compound, symmetry, system, functional, result
Mo2GaC MAX phase, "P6_3/mmc, no. 194", uniaxial strain ε = -2.4% along [1-100], PET-OMat-S (machine-learned potential), strain energy Es 5.302 meV/atom; uniaxial stress (tension positive) -5.359 GPa
AuCuI2, "R3m, no. 160", -, GGA-PBEsol, second-order elastic constant C33 72.05 GPa; second-order elastic constant C44 9.04 GPa; Poisson's ratio (Hill) 0.402; polycrystalline longitudinal elastic wave velocity vl 2.819 km/s; vt (polycrystal) 1.142 km/s; Debye temperature from elastic wave velocities 124.3 K
ordered NiZnSb0.5As0.5, "P4mm, no. 99", uniaxial strain ε = -0.5% along [001], PET-OMat-S (machine-learned potential), lowest Γ-point phonon frequency excluding acoustic modes (imaginary reported as negative) 83.56 cm-1
Al3As3N8, "P-6, no. 174", at a pressure of 15 GPa, LDA, mean atomic volume 11 Å³/atom